Calculated properties

Crystal  Symmetry  Case  Theory  Remark  Result
KAg₂Cl₃  Immm  -  SevenNet-l3i5 (machine-learned potential)  -  compression modulus 24 GPa
InAl2BN4  P-42m  at 2.5 GPa  DFT (PBEsol)  -  min. optical phonon freq. at Γ (imag. as negative) 206.6 cm^-1; average κL at 300 K 53.68 W/m-K; phonon thermal conductivity perpendicular to the c-axis at 300 K 56.53 W/m-K; lattice thermal conductivity in the c direction at 300 K 47.98 W/m-K; κl,avg (300 K, no isotope scattering) 54.20 W/m-K
germanium disulfide (GeS₂)  I4̄2d  biaxially strained by +3% in the (001) plane, cell otherwise fixed  HSE06 hybrid DFT  without LO-TO splitting  highest-frequency Γ mode without LO–TO splitting 402 cm^-1
lead sesquioxide (Pb₂O₃)  P2₁/c  +3% [100] uniaxial strain, lateral dimensions fixed  DFT (PBEsol)  without LO-TO splitting  highest-frequency Γ mode without LO–TO splitting 536 cm^-1
HfZrO  P3m1  applied [0001]–[11̄00] shear of +3.6%  DFT (PBEsol)  -  N(E) within ~0.2 eV of EF 0.299 states/eV per atom; average electron speed at the Fermi level 5.077 10⁵ m/s; Drude ħω_p (rms average over x, y and z) 4.028 eV; ρ0λ averaged over transport directions 17.83 10⁻¹⁶ Ω m²; total energy per atom referenced to zero strain 6.186 meV per atom; shearing stress 3.530 GPa
MgZn4Se3Te2  R3m  +2% biaxial strain in the (0001) plane, other dimensions held  PET-OMat-S (machine-learned potential)  without LO-TO splitting  highest-frequency Γ mode without LO–TO splitting 289 cm^-1
ordered Ca₂BO₃Br₀.₅Cl₀.₅  P3m1  -  r2SCAN meta-GGA  -  formation energy -3.00 eV/atom
PbGe₄SeTe₄  I4/mmm  -  r2SCAN meta-GGA  -  min. optical phonon freq. at Γ (imag. as negative) -110.9 cm^-1
laitakarite (Bi₄Se₃)  R3̄m  (0001)-plane biaxial strain: +3%  r²SCAN+D3(BJ)  -  out-of-plane strain ε⊥ for the (0001) orientation -3.958 %
HfTaPt10  C2/m  -1% biaxial strain in the (001) plane  r2SCAN meta-GGA  -  cell length a 7.817 Å; b 7.961 Å; cell parameter along the c axis 6.322 Å; crystal density 20.50 g/cm³; average distance from each atom to its closest neighbor 2.744 Å; shortest Pt–neighbor distance in the first coordination shell 2.712 Å
ordered Ga₀.₂In₀.₈As₀.₆P₀.₄  R3m  -  HSE06 hybrid DFT  -  formation energy -0.34 eV/atom
MgAg2SiS4  I-4  -  HISS  -  calculated minimum direct band gap 3.800 eV; harmonic average of the effective mass of holes over crystal directions 1.031 mₑ; GH 19.51 GPa; VRH Young's modulus 53.00 GPa; elastic stiffness coefficient c11 80.73 GPa; elastic stiffness coefficient c12 52.19 GPa
Sr₂Ca₂Zn₂Bi₃As  Cm  -  PET-OMat-S (machine-learned potential)  -  compression modulus 35 GPa
SrAg₂Se₂  I4/mmm  -  N12  doubtful  harmonic average of the effective mass of holes over crystal directions 0.772 mₑ
K₂SrCdBiSb  I2₁2₁2₁  -  DFT (PBEsol)  -  crystal density 4.615 g/cm³; average distance from each atom to its closest neighbor 3.291 Å; cell length a 7.180 Å; b 7.185 Å; cell parameter along the c axis 16.99 Å; mean distance between the strontium site and the 12 closest atoms 3.562 Å
ordered HgIn₀.₅Al₀.₅I₂  P1  -  r2SCAN meta-GGA  -  n∞ (orientational average) 2.275